| Crystal | Symmetry | System | Theory | Strain energy [meV per atom] | Mean in-plane normal stress in the tension-positive convention [GPa] |
|---|---|---|---|---|---|
| wurtzite ZnS | P63mc | +0.8% biaxial strain in the (0001) plane | DFT-PBEsol | 0.899 | 1.236 |